DFT results

rSCAN predicts that NbO4V [Cmmm] has a net magnetic moment μ of 0.32 μB/atom.

As measured, CGaMn3 (Pm-3m) has an ordered moment of 1.8 μB (cubic perovskite type, for Mn, 4.2 K, antiferromagnetic state, neutron diffraction). DFT-r2SCAN gives antiperovskite CGaMn3 [Pm-3m] a DOS near EF (about ±0.2 eV) of 0.724 states/eV per atom, a spin polarisation of the electronic states near the Fermi level of -1.39 % and a max. atomic spin moment ms of 2.798 μ_B.

When MoS2 (P63/mmc) is measured, the electron mass is 0.85 m_e (approximate, electron-doped surface layer, density of order 1e13 cm-2, ARPES). non-SCC DFTB+LJ (tight binding) predicts that rhombohedral MoS2 (+2.4% axial strain in the [11-20] direction) (remark: doubtful) has an electron effective mass of 0.85 m₀.

DFT-PBE predicts that NiPtSi2 [Pmn21] (at p = 12 GPa) has a V/N of 13.1 Å³ per atom.